Simulation summary

## Ca4In2O (I41/amd, tetragonal)
PBEsol results
elastic stiffness c33: 78.04 GPa
elastic stiffness c44: 44.69 GPa
Poisson's ratio (Hill): 0.196
v_L (polycrystal): 4.828 km/s
aggregate shear-wave velocity V_S: 2.969 km/s
θ_D from the mean sound velocity: 341.8 K

## MgCd5Te6 (P-4m2, tetragonal), point defect Sb(Te) (site 1 of 3), 1 in 12
HSE06 results
theoretical max. energy gap near E_F: 1.208 eV
theoretical E_LUMO − E_HOMO: 0.000 eV

## CuC2NH2Br (P-1, triclinic), isolated sheet, 2 layers
HSE06+D3 results
electron affinity χ: 3.31 eV

## BaSr3Mg4Ag4 (Amm2)
PBEsol results
ΔH_f: -0.21 eV atom⁻¹

## MgTi2Pd9 (P4/mmm), neutral Ti vacancy, 48-atom cell, from the pure elements
r²SCAN results
ΔE_f: 4.05 eV

## HfPt2NiSi4 (Pm, monoclinic), point defect Au(Pt) (9-fold site), 1 in 8
r2SCAN+SOC results
electronic density of states near the Fermi level (within about 0.4 eV): 0.340 states/eV per atom

## Sb7PS12 (Pm)
TM results
remark: doubtful: it includes the strain energy of another functional's geometry
E_mix (ref. Sb2S3 and P2S3, both Pnma): 16.01 meV atom⁻¹

## NiAgCu4 (P-3m1, trigonal), (10-10) face, 9.0 Å film
SevenNet-l3i5 (machine-learned potential) results
E_surf: 1.11 J m-2

## Be2Ru (P63/mmc, hexagonal), (10-10) face, 7.5 Å film
PBEsol results
electronic density of states near the Fermi level (within about 0.2 eV): 0.723 states/eV per atom

## CaAuAl (P4/nmm, tetragonal), (100) face, 6.4 Å film
r2SCAN+SOC results
work function: 3.37 eV

## ScZr4Cu (P4/mmm, tetragonal), (110) face, 6.7 Å film
r2SCAN+SOC results
theoretical bandgap: 0.00 eV

## AgInGa2 (P4/mmm, tetragonal), point defect Au(Ag), 1 in 8
r²SCAN results
a-axis lattice constant: 3.102 angstrom
lattice parameter c: 8.152 angstrom
average bond length at the dopant site (12 nearest neighbors): 2.920 angstrom
change in cell volume per atom: 0.086 %

## Y2S2Se (Immm, orthorhombic)
PBEsol results
θ_D from the mean sound velocity: 284.4 K

## ZnTe (F-43m), Ta substituting for Zn, 1 in 16
PET-OMat-S+D3(BJ) (machine-learned potential) results
substitution energy E_sub: 3.49 eV

## Ba2Mg2Ga (C2/c, monoclinic)
HISS results
electronic density of states near the Fermi level (within about 0.2 eV): 0.493 states/eV per atom

## Sc3Hf3MnSe2 (P-62m, hexagonal)
PBEsol results
ΔH_f: -0.74 eV atom⁻¹